Computed values

Task: estimate the r²SCAN result for a Sb substitutional on Rh (SbRh) in Ca3CoRhO6 (space group R-3c, rhombohedral) (1 in every 4 substituted).
Answer: a-axis length 9.167 Å, unit-cell parameter c 10.86 Å, average distance from the impurity site to the 6 nearest atoms 1.971 Å and change in cell volume per atom 2.041 %

Q: What does r²SCAN give for Ca3ZnAl3Ge2 (space group P-62m, hexagonal)?
A: The a-axis length is 7.024 Å and the unit-cell parameter c is 4.380 Å.

Task: estimate the r²SCAN result for Ir substituting for V in V3Co (space group Pm-3n) (1 in 24).
Answer: a-axis length 4.620 Å, average distance from the impurity site to the 14 nearest atoms 2.699 Å and change in cell volume per atom 0.256 %

Task: estimate the r²SCAN result for NiAl12 (space group Im-3, cubic).
Answer: a-axis length 7.445 Å